Simulation summary

r2SCAN meta-GGA run on NiCu15 in P-6m2 finished: interband ε2 (0.5 eV) = 59, interband ε2 (0.75 eV) = 22, interband ε2 (1 eV) = 18, interband ε2 (1.25 eV) = 13, interband ε2 (1.5 eV) = 11, interband ε2 (2 eV) = 13
r2SCAN meta-GGA run on Ta3Ag in Cmmm finished: interband ε2 (0.5 eV) = 67, interband ε2 (0.75 eV) = 54, interband ε2 (1 eV) = 52, interband ε2 (1.25 eV) = 38, interband ε2 (1.5 eV) = 32, interband ε2 (2 eV) = 18
r2SCAN+rVV10 run on La4BBr5 in C2/m finished: interband ε2 (3 eV) = 2.7, interband ε2 (5 eV) = 4.4
r2SCAN+rVV10 run on Bi4InTe7 in P-3m1 finished: interband ε2 (0.5 eV) = 0.22, interband ε2 (0.75 eV) = 3.4, interband ε2 (1 eV) = 20, interband ε2 (1.25 eV) = 34, interband ε2 (1.5 eV) = 32, interband ε2 (2 eV) = 37
r2SCAN meta-GGA run on La2Pd3ZnP4 in P-4m2 finished: interband ε2 (3 eV) = 13, interband ε2 (5 eV) = 8.7
r2SCAN meta-GGA run on NiB in Pnma finished: interband ε2 (3 eV) = 11, interband ε2 (5 eV) = 8.5
r2SCAN meta-GGA run on Mg4PdAg2 in R-3m finished: interband ε2 (3 eV) = 6.5, interband ε2 (5 eV) = 2.7
r2SCAN meta-GGA run on Sc2Pd2GaAl3 in Cm finished: interband ε2 (0.5 eV) = 42, interband ε2 (0.75 eV) = 29, interband ε2 (1 eV) = 30, interband ε2 (1.25 eV) = 32, interband ε2 (1.5 eV) = 26, interband ε2 (2 eV) = 19